Compound  Symmetry  Functional  Electron effective mass [m₀]
Cs3DyF6  C2/m, #12  DFT (r2SCAN)  0.50
NaSr2BiS4  Imma  r2SCAN+rVV10  0.40
Nd2S5U  Pnma, #62  DFT (r2SCAN)  0.83
C5H8O3S2  P21/c, #14  r2SCAN+rVV10  2.50
In2Se4Sr  I422, #97  r2SCAN+rVV10  0.31
C13H18O3  P21, #4  r2SCAN+rVV10  9.10
Rh2S2IBr  Cm  r2SCAN+rVV10  0.49
CsKS  Pnma, #62  r2SCAN+rVV10  0.32
Fe2ORaS2  Pmmn, #59  DFT (r2SCAN)  6.00
Cl3InZn  P1, #1  r2SCAN+rVV10  0.59
H6K4Mg  P4/mnc, #128  DFT (r2SCAN)  0.53
C15H11NO  P-1  r2SCAN+rVV10  5.00
Br6ClSTi3  P3m1, #156  r2SCAN+U+rVV10  7.30
CaMn8O16  Pc, #7  r2SCAN+U  8.70
C7H7NO5S  P-1, #2  r2SCAN+rVV10  6.50
Cs2O7SrV2  C2/c, #15  DFT (r2SCAN)  5.80
CoMn2O6Ti  R3, #146  r2SCAN+U  4.30
Cu3O16P4Ti  Pm, #6  DFT (r2SCAN)  1.20
InNaRb2Sb2  Ibam, #72  r2SCAN+rVV10  1.10
H6MnRb2  Fm-3m, #225  DFT (r2SCAN)  14.00
B2Na4O5  C2/c, #15  DFT (r2SCAN)  0.54
SrSnN2  I-42d  DFT (r2SCAN)  0.27
F7K2Pu  C2/c, #15  DFT (r2SCAN)  25.00
BiNaSe3Sr  P21/m, #11  r2SCAN+rVV10  0.38
C17H10F5FeNO  P21, #4  r2SCAN+rVV10  5.60
Ba5Fe4S11  Pmn21, #31  r2SCAN+rVV10  11.00
Cl6H2Ru  C2/c, #15  r2SCAN+rVV10  8.90
Ce2SiCl2  R-3m  r2SCAN+rVV10  0.52
C14H12BClN2O2  C2/m, #12  r2SCAN+rVV10  27.00
Ga2Mg2Te5  P-3m1, #164  r2SCAN+rVV10  0.13
cadmium metaphosphate  P212121, #19  DFT (r2SCAN)  0.54
orthorhombic neodymium manganite  -  r2SCAN+U  1.10